Simulation summary

Calculations on the interstitial C-C pair in copper (Fm-3m) (pair at 2.83 Å in a cell of 108 lattice sites, bridged by 2 host atoms, 6 Cu in the first shell of each C) with PBEsol on rescaled r2SCAN geometries (remark: not checked against measurements) yield a binding energy (positive if they attract) of -0.343 eV.